Q: What does DFT-PBEsol give for SnCu3CdSiO8 (No. 160) ((0001)-plane biaxial strain: -3%)?
A: The maximum local spin moment is 0.595 μB, the energy difference ΔE with respect to the unstrained lattice is 11.63 meV/atom and the mean in-plane stress (negative in compression) is -5.673 GPa.